{"formula": "calcium copper oxychloride", "sg": "I4/mmm, No. 139", "case": "(100) surface, 9.6-Å-thick slab", "xc": "r2SCAN", "electronic density of states near the Fermi level (within about 0.2 eV) [states/eV per atom]": 0.147}
{"formula": "BaSn3", "sg": "P6_3/mmc, No. 194", "case": "(0001) surface, 8.1-Å-thick slab", "xc": "PBEsol", "remark": "doubtful", "electronic density of states near the Fermi level (within about 0.2 eV) [states/eV per atom]": 0.670}
{"formula": "Rh2Pt", "sg": "I4/mmm, No. 139", "case": "(001) surface, 11.5-Å-thick slab", "xc": "v2-sregTM", "electronic density of states near the Fermi level (within about 0.2 eV) [states/eV per atom]": 1.825}
{"formula": "Ag2CuAl2", "sg": "R-3m, No. 166", "case": "(10-11) surface, 4.9-Å-thick slab", "xc": "r2SCAN", "electronic density of states near the Fermi level (within about 0.2 eV) [states/eV per atom]": 0.410}
{"formula": "Rh4Cu", "sg": "I4/m, No. 87", "case": "(110) surface, 4.2-Å-thick slab", "xc": "r2SCAN+SOC", "electronic density of states near the Fermi level (within about 0.2 eV) [states/eV per atom]": 2.130}
{"formula": "ZrGaSe", "sg": "P4/nmm, No. 129", "case": "(100) surface, 3.7-Å-thick slab", "xc": "LDA", "electronic density of states near the Fermi level (within about 0.2 eV) [states/eV per atom]": 0.519}
{"formula": "CaIrIn2", "sg": "Cmcm, No. 63", "case": "(001) surface, 8.0-Å-thick slab", "xc": "HSE06", "electronic density of states near the Fermi level (within about 0.2 eV) [states/eV per atom]": 0.393}
{"formula": "Mg2RhAu", "sg": "P4/mmm, No. 123", "case": "(110) surface, 9.1-Å-thick slab", "xc": "r2SCAN+D3(BJ)-ATM", "electronic density of states near the Fermi level (within about 0.2 eV) [states/eV per atom]": 0.377}
{"formula": "SrLaGa2", "sg": "P2_1/m, No. 11", "xc": "HSE06", "electronic density of states near the Fermi level (within about 0.2 eV) [states/eV per atom]": 0.463}
{"formula": "SrPd2Al", "sg": "Pmmn", "case": "(010) surface, 6.9 Å film", "xc": "PBEsol", "remark": "doubtful", "electronic density of states near the Fermi level (within about 0.2 eV) [states/eV per atom]": 0.365}
{"formula": "Mg2NbPd3", "sg": "P4/mmm", "case": "(101) surface, 5.6 Å film", "xc": "HSE06", "electronic density of states near the Fermi level (within about 0.2 eV) [states/eV per atom]": 0.407}
{"formula": "La2AlSi", "sg": "Amm2, No. 38", "case": "(010) surface, 9.0-Å-thick slab", "xc": "HISS+SOC", "electronic density of states near the Fermi level (within about 0.2 eV) [states/eV per atom]": 0.724}
{"formula": "Hf4RuRh3", "sg": "I4/mmm, No. 139", "case": "(100) surface, 11.3-Å-thick slab", "xc": "r2SCAN+SOC", "electronic density of states near the Fermi level (within about 0.2 eV) [states/eV per atom]": 0.568}
{"formula": "IrRh2In4", "sg": "R-3m, No. 166", "case": "(10-11) surface, 11.5-Å-thick slab", "xc": "r2SCAN+SOC", "electronic density of states near the Fermi level (within about 0.2 eV) [states/eV per atom]": 0.575}
{"formula": "Sr2MgZn", "sg": "P4/mmm, No. 123", "case": "(110) surface, 13.7-Å-thick slab", "xc": "PBEsol", "electronic density of states near the Fermi level (within about 0.2 eV) [states/eV per atom]": 0.830}
{"formula": "UCu2Si2", "sg": "I4/mmm", "case": "(100) surface, 5.8 Å film", "xc": "LDA", "electronic density of states near the Fermi level (within about 0.2 eV) [states/eV per atom]": 1.869, "spin polarisation near the Fermi level [%]": 65.52}
{"formula": "RuTlOCl4", "sg": "C2/m, No. 12", "xc": "rVV10", "electronic density of states near the Fermi level (within about 0.2 eV) [states/eV per atom]": 0.449, "G_VRH [GPa]": 22.24, "E_VRH [GPa]": 55.96, "ν_VRH": 0.258}
{"formula": "AgZn2Ga", "sg": "P4/mmm, No. 123", "xc": "r2SCAN", "electronic density of states near the Fermi level (within about 0.2 eV) [states/eV per atom]": 0.265}
{"formula": "Ni3Sn", "sg": "I4/mmm", "case": "(100) surface, 3.8 Å film", "xc": "r2SCAN+rVV10", "remark": "doubtful: the average over energy may be far from the value at the Fermi level itself, and can even change the other way", "electronic density of states near the Fermi level (within about 0.2 eV) [states/eV per atom]": 1.370}
{"formula": "TaMoS3Se", "sg": "Pmc2_1, No. 26", "case": "nanosheet, 2 ML", "xc": "LDA", "electronic density of states near the Fermi level (within about 0.2 eV) [states/eV per atom]": 0.459}
{"formula": "BaZn2Sb2", "case": "(100)-oriented film, thickness ≈ 13 Å, indices referred to the ordered cell", "xc": "r2SCAN", "electronic density of states near the Fermi level (within about 0.2 eV) [states/eV per atom]": 0.336}
{"formula": "SrCuPtGe2", "sg": "I-4m2, No. 119", "case": "(100) surface, 10.7-Å-thick slab", "xc": "r2SCAN", "remark": "doubtful", "electronic density of states near the Fermi level (within about 0.2 eV) [states/eV per atom]": 0.452}
{"formula": "Pt4NiCu4", "case": "(001) film, about 7 Å thick (on the ordered crystal's own axes)", "xc": "optPBE-vdW", "electronic density of states near the Fermi level (within about 0.2 eV) [states/eV per atom]": 1.040}
{"formula": "TiVAs", "sg": "P4/nmm, No. 129", "case": "(100) surface, 8.9-Å-thick slab", "xc": "LDA", "electronic density of states near the Fermi level (within about 0.2 eV) [states/eV per atom]": 0.932}
{"formula": "Ti2TaZn6", "sg": "P6/mmm, No. 191", "case": "(10-10) surface, 18.9-Å-thick slab", "xc": "r2SCAN+SOC", "electronic density of states near the Fermi level (within about 0.2 eV) [states/eV per atom]": 0.812}
{"formula": "BaSrPdGa", "sg": "R3m, No. 160", "case": "(11-20) surface, 4.4-Å-thick slab", "xc": "HSE06", "electronic density of states near the Fermi level (within about 0.2 eV) [states/eV per atom]": 0.562}
{"formula": "MgGa2Al2", "sg": "I4/mmm, No. 139", "case": "(100) surface, 6.2-Å-thick slab", "xc": "r2SCAN+SOC", "electronic density of states near the Fermi level (within about 0.2 eV) [states/eV per atom]": 0.340}
{"formula": "VFePtPd", "sg": "I-4m2", "xc": "r2SCAN", "remark": "doubtful", "electronic density of states near the Fermi level (within about 0.2 eV) [states/eV per atom]": 0.677, "average Fermi velocity [10⁵ m/s]": 2.874, "spin polarisation near the Fermi level [%]": -62.16, "highest spin moment of any atom [μ_B]": 3.118}
{"formula": "LaNiGe2", "sg": "Cmcm", "case": "(001) surface, 4.2 Å film", "xc": "LDA", "electronic density of states near the Fermi level (within about 0.2 eV) [states/eV per atom]": 0.899}
{"formula": "MgCu5", "sg": "C2/m", "case": "(100) surface, 7.8 Å film", "xc": "PBEsol", "electronic density of states near the Fermi level (within about 0.2 eV) [states/eV per atom]": 0.317}
{"formula": "RuPtAl4", "sg": "R-3m", "case": "(11-20) surface, 4.1 Å film", "xc": "BEEF-vdW", "electronic density of states near the Fermi level (within about 0.2 eV) [states/eV per atom]": 0.647}
{"formula": "IrCuZnGa", "sg": "I-4m2, No. 119", "xc": "TM", "electronic density of states near the Fermi level (within about 0.2 eV) [states/eV per atom]": 0.308, "average Fermi velocity [10⁵ m/s]": 7.245}